Calculated properties

aqueous conversion of [WF2(OH)4]²⁻ (octahedral, triplet) to [WO2F2]²⁻ (square planar, singlet), balanced with H2O(l) | LC-ωPBE-D3(BJ)/SMD//B3LYP-D4 with no outer waters (remark: not checked against measurements) | standard Gibbs energy change at 25 °C 50.4 kJ/mol
aqueous conversion of [Hg(CH2N5)2(H2O)2] (distorted seesaw, singlet, ligand bound by 2 ring N) to [Hg(CH2N5)2(H2O)] (T-shaped, singlet, ligand bound by 2 ring N), balanced by liquid water; ligand, in any protonation state: 5-aminotetrazolate | ωB97M-V/SMD//B3LYP-D4 with no outer waters (remark: not checked against measurements) | standard Gibbs energy change at 25 °C -3.0 kJ/mol
aqueous conversion of [Hg(C5H7O2)(OH)(H2O)] (T-shaped, singlet, ligand bound by 1 C) to [Hg(C5H7O2)(OH)] (linear, singlet, ligand bound by 1 C), balanced by liquid water; ligand, in any protonation state: acetylacetonate | ωB97M-V/SMD//B3LYP-D4 with 12 explicit outer waters and a learned potential's vibrations (remark: not checked against measurements; unsure by about 10 kJ/mol) | standard Gibbs energy change at 25 °C 0.0 kJ/mol
aqueous conversion of [Mn(C2H3O2)2(H2O)3] (distorted octahedral, sextet, ligand bound by 3 carboxyl O) to [Mn(C2H3O2)2(H2O)2] (octahedral, sextet, ligand bound by 4 carboxyl O), balanced by liquid water; ligand, in any protonation state: acetate | LC-ωPBE-D3(BJ)/SMD//B3LYP-D4 with no outer waters (remark: not checked against measurements) | standard Gibbs energy change at 25 °C -1.9 kJ/mol
the aqueous conversion of [Co(C7H3NO4)(H2O)3] (distorted octahedral, quartet, ligand bound by 2 carboxyl O and 1 ring N) to [Co(C7H3NO4)(H2O)2] (trigonal bipyramidal, quartet, ligand bound by 2 carboxyl O and 1 ring N), balanced by liquid water; ligand, in any protonation state: dipicolinate | ωB97M-V/SMD//B3LYP-D4 with no outer waters (remark: not checked against measurements) | standard Gibbs energy change at 25 °C 14.6 kJ/mol
the aqueous conversion of [Sc(C3H2O4)2(H2O)2]⁻ (octahedral, singlet, ligand bound by 4 carboxyl O) to [Sc(C3H2O4)2(H2O)3]⁻ (pentagonal bipyramidal, singlet, ligand bound by 4 carboxyl O), balanced by liquid water; ligand, in any protonation state: malonate | PBE0-D3(BJ)/SMD//B3LYP-D4 with no outer waters (remark: not checked against measurements) | standard Gibbs energy change at 25 °C 33.7 kJ/mol
the aqueous conversion of [Mn(C6H4O2)(OH)(H2O)2]⁻ (distorted trigonal bipyramidal, sextet, ligand bound by 2 phenolic O) to [Mn(C6H5O2)(OH)2(H2O)]⁻ (tetrahedral, sextet, ligand bound by 1 phenolic O, protonated at phenolic O), balanced by liquid water; ligand, in any protonation state: catecholate | LC-ωPBE-D3(BJ)/SMD//B3LYP-D4 with no outer waters (remark: not checked against measurements) | standard Gibbs energy change at 25 °C 19.7 kJ/mol
the aqueous conversion of [TaO(H2SiO4)(OH)3(H2O)]²⁻ (distorted octahedral, singlet, ligand bound by 1 O, protonated at O ×2) to [TaO(H3SiO4)(OH)4]²⁻ (octahedral, singlet, ligand bound by 1 O, protonated at O ×3), balanced by liquid water; ligand, in any protonation state: silicate | r2SCAN-D4/SMD//B3LYP-D4 with no outer waters (remark: not checked against measurements) | standard Gibbs energy change at 25 °C -2.3 kJ/mol
aqueous conversion of [Mn(C2H4NO2)(OH)(H2O)3] (distorted octahedral, sextet, ligand bound by 1 amine N and 1 carboxyl O) to [Mn(C2H4NO2)(OH)(H2O)] (tetrahedral, sextet, ligand bound by 1 amine N and 1 carboxyl O), balanced by liquid water; ligand, in any protonation state: glycinate | LC-ωPBE-D3(BJ)/SMD//B3LYP-D4 with no outer waters (remark: not checked against measurements) | standard Gibbs energy change at 25 °C -6.3 kJ/mol
the aqueous conversion of [Ba(C3H2O4)(OH)(H2O)5]⁻ (dodecahedral, singlet, ligand bound by 2 carboxyl O) to [Ba(C3H2O4)(OH)(H2O)4]⁻ (square antiprismatic, singlet, ligand bound by 3 carboxyl O), balanced by liquid water; ligand, in any protonation state: malonate | ωB97M-V/SMD//B3LYP-D4 with 12 explicit outer waters and a learned potential's vibrations (remark: not checked against measurements; unsure by about 10 kJ/mol; a species may have a lower form) | standard Gibbs energy change at 25 °C 31.0 kJ/mol
aqueous conversion of [Ce(C2H6O7P2)(H2O)7]²⁺ (tricapped trigonal prismatic, singlet, ligand bound by 2 phosphoryl O, protonated at alcohol O and phosphoryl O ×2) to [Ce(C2H6O7P2)(H2O)6]²⁺ (square antiprismatic, singlet, ligand bound by 2 phosphoryl O, protonated at alcohol O and phosphoryl O ×2), balanced by liquid water; ligand, in any protonation state: 1-hydroxyethane-1,1-diphosphonate | r2SCAN-D4/SMD//B3LYP-D4 with no outer waters (remark: not checked against measurements) | standard Gibbs energy change at 25 °C -10.6 kJ/mol
aqueous conversion of [Al(C2H4NO2)(H2O)4]²⁺ (octahedral, singlet, ligand bound by 1 amine N and 1 carboxyl O) to [Al(C2H5NO2)(OH)(H2O)4]²⁺ (octahedral, singlet, ligand bound by 1 carboxyl O, protonated at amine N), balanced by liquid water; ligand, in any protonation state: glycinate | LC-ωPBE-D3(BJ)/SMD//B3LYP-D4 with no outer waters (remark: not checked against measurements) | standard Gibbs energy change at 25 °C 7.8 kJ/mol
the aqueous conversion of [La(C4H3O6)(H2O)6] (tricapped trigonal prismatic, singlet, ligand bound by 1 alcohol O, 1 alcohol OH and 1 carboxyl O, protonated at coordinated alcohol O) to [La(C4H3O6)(H2O)5] (dodecahedral, singlet, ligand bound by 1 alcohol O, 1 alcohol OH and 1 carboxyl O, protonated at coordinated alcohol O), balanced by liquid water; ligand, in any protonation state: L-tartrate | ωB97M-V/SMD//B3LYP-D4 with no outer waters (remark: not checked against measurements) | standard Gibbs energy change at 25 °C -1.1 kJ/mol
aqueous conversion of [La(C6H4O2)2(H2O)5]⁻ (distorted capped square antiprismatic, singlet, ligand bound by 4 phenolic O) to [La(C6H4O2)2(H2O)5]⁻ (dodecahedral, singlet, ligand bound by 3 phenolic O), ligand, in any protonation state: catecholate | PBE0-D3(BJ)/SMD//B3LYP-D4 with no outer waters (remark: not checked against measurements) | standard Gibbs energy change at 25 °C 4.0 kJ/mol
aqueous conversion of [Zr(C8H4O4)(OH)2(H2O)3] (capped octahedral, singlet, ligand bound by 2 carboxyl O) to [Zr(C8H5O4)(OH)3(H2O)2] (octahedral, singlet, ligand bound by 1 carboxyl O, protonated at carboxyl O), balanced by liquid water; ligand, in any protonation state: phthalate | PBE0-D3(BJ)/SMD//B3LYP-D4 with no outer waters (remark: not checked against measurements) | standard Gibbs energy change at 25 °C 0.8 kJ/mol
aqueous conversion of [Ca(C5H7O2)(OH)(H2O)3] (distorted octahedral, singlet, ligand bound by 2 carbonyl O) to [Ca(C5H7O2)(OH)(H2O)2] (trigonal bipyramidal, singlet, ligand bound by 2 carbonyl O), balanced by liquid water; ligand, in any protonation state: acetylacetonate | r2SCAN-D4/SMD//B3LYP-D4 with no outer waters (remark: not checked against measurements) | standard Gibbs energy change at 25 °C 19.1 kJ/mol
aqueous conversion of [Pb(C4H3O6)(H2O)]⁻ (distorted seesaw, singlet, ligand bound by 1 alcohol O, 1 alcohol OH and 1 carboxyl O, protonated at coordinated alcohol O) to [Pb(C4H4O6)(OH)]⁻ (trigonal pyramidal, singlet, ligand bound by 2 carboxyl O, protonated at alcohol O ×2), balanced by liquid water; ligand, in any protonation state: L-tartrate | ωB97M-V/SMD//B3LYP-D4 with no outer waters (remark: not checked against measurements) | standard Gibbs energy change at 25 °C 14.1 kJ/mol
aqueous conversion of [Zr(C4H5NO4)(OH)2(H2O)2] (pentagonal bipyramidal, singlet, ligand bound by 1 amine N and 2 carboxyl O) to [Zr(C4H5NO4)(OH)2(H2O)] (octahedral, singlet, ligand bound by 1 amine N and 2 carboxyl O), balanced by liquid water; ligand, in any protonation state: iminodiacetate | r2SCAN-D4/SMD//B3LYP-D4 with no outer waters (remark: not checked against measurements) | standard Gibbs energy change at 25 °C 9.5 kJ/mol
aqueous conversion of [Hf(HPO4)2(OH)(H2O)2]⁻ (pentagonal bipyramidal, singlet, ligand bound by 4 phosphoryl O, protonated at phosphoryl O ×2) to [Hf(HPO4)(H2PO4)(OH)2(H2O)3]⁻ (pentagonal bipyramidal, singlet, ligand bound by 2 phosphoryl O, protonated at phosphoryl O ×3), balanced by liquid water; ligand, in any protonation state: phosphate | r2SCAN-D4/SMD//B3LYP-D4 with no outer waters (remark: not checked against measurements) | standard Gibbs energy change at 25 °C 6.6 kJ/mol
aqueous conversion of [Pt(SO4)2(H2O)2]²⁻ (square planar, singlet, ligand bound by 2 sulfuryl O) to [Pt(SO4)2]²⁻ (square planar, singlet, ligand bound by 4 sulfuryl O), balanced by liquid water; ligand, in any protonation state: sulfate | PBE0-D3(BJ)/SMD//B3LYP-D4 with no outer waters (remark: not checked against measurements) | standard Gibbs energy change at 25 °C 9.7 kJ/mol
aqueous conversion of [FeCl3(OH)(H2O)]⁻ (trigonal bipyramidal, sextet) to [FeCl3(OH)]⁻ (tetrahedral, sextet), balanced with H2O(l) | ωB97M-V/SMD//B3LYP-D4 with no outer waters (remark: not checked against measurements) | standard Gibbs energy change at 25 °C -18.2 kJ/mol
aqueous conversion of [Sn(NH2OH)(H2O)4]²⁺ (roughly square pyramidal, singlet, ligand bound by 1 O on N, protonated at amine N) to [Sn(NH2OH)(H2O)5]²⁺ (pentagonal pyramidal, singlet, ligand bound by 1 O on N, protonated at amine N), balanced by liquid water; ligand, in any protonation state: hydroxylamine | r2SCAN-D4/SMD//B3LYP-D4 with no outer waters (remark: not checked against measurements) | standard Gibbs energy change at 25 °C 4.6 kJ/mol
aqueous conversion of [Fe(C2H4NO2)(OH)(H2O)3] (octahedral, quintet, ligand bound by 1 amine N and 1 carboxyl O) to [Fe(C2H4NO2)(OH)(H2O)2] (trigonal bipyramidal, quintet, ligand bound by 1 amine N and 1 carboxyl O), balanced by liquid water; ligand, in any protonation state: glycinate | r2SCAN-D4/SMD//B3LYP-D4 with no outer waters (remark: not checked against measurements) | standard Gibbs energy change at 25 °C -3.9 kJ/mol
aqueous conversion of [Ge(C6H4O2)2(OH)(H2O)]⁻ (octahedral, singlet, ligand bound by 4 phenolic O) to [Ge(C6H4O2)2(OH)]⁻ (trigonal bipyramidal, singlet, ligand bound by 4 phenolic O), balanced by liquid water; ligand, in any protonation state: catecholate | ωB97M-V/SMD//B3LYP-D4 with 12 explicit outer waters and a learned potential's vibrations (remark: not checked against measurements; unsure by about 10 kJ/mol) | standard Gibbs energy change at 25 °C 5.0 kJ/mol